| crystal | system | method | remark | result |
|---|---|---|---|---|
| SiO2(101) surface in the α-cristobalite phase with a silanol number of 4.9 OH/nm² (single silanols) | etch step (*O)Si(OH)3 + H3PO4(g) → *OH + Si(OH)3(OPO(OH)2)(g) (H3PO4 breaking the last Si-O back bond; once the site has reacted with 2 H2O), A_cell = 1.63 nm² | HSE06-D3(BJ)//r2SCAN+rVV10 | not checked against measurements | adsorption energy before reaction (negative if bound) -1.38 eV; reaction energy (from the separated reactants to the separated products) 0.59 eV; reaction energy (from the separated reactants to the separated products, at the best site found) 0.43 eV |
| reduced-density amorphous InGaZnO4 (ρ = 5.24 g cm⁻³) | In atom (bonded to 5 O; 2.74 Å from the defect) at interstitial H (charge +1; as a hydroxyl; nearest metals Zn at 2.6 Å, In at 2.6 Å, In at 2.7 Å, Zn at 2.9 Å and Zn at 3.1 Å) | r2SCAN | such values missed their lab check, which had only other elements; a learned potential made the glass | quadrupole coupling C_Q of ¹¹⁵In 250 MHz; field-gradient asymmetry η 0.74 |